Calculated properties

4H-SiC, Al-for-C substitution, C(k) site, total magnetization 1 μ_B (q = +4) and 2 μ_B (q = +3); DFT-r2SCAN (remark: it has rearranged away from the named sites; the spin is unsure; a lower electronic state was found; one vibration describes it poorly; one charge would lose its carrier to a band; such barriers missed their lab check, and real ones can be far lower); ΔEb for hole capture, q = +3 (classical, from potential energy curves along the configuration coordinate) 0.55 eV
amorphous HfO2 with 6.7 OH groups/nm², surface Hf atom (bonded to 6 O, and to O of the adsorbate; 3.1 Å below the adsorbate-free surface's top heavy atom) beside reacted BuPO3H2 (split into C4H10O3P (on Hf) and H (on O)), coverage 0.42 × 10¹⁴ cm⁻²; HSE06 ΔSCF on r²SCAN+rVV10 geometries (remark: its lab check passed, but had no case like this; one small patch, and a learned potential made the glass; its calibration, in a metal, may not carry over; other products may be lower; less sure for a transition metal in a compound); Hf 4f7/2 BE (vs. E_vac of the adsorbate-free surface, one-point calibration to experiment) 21.03 eV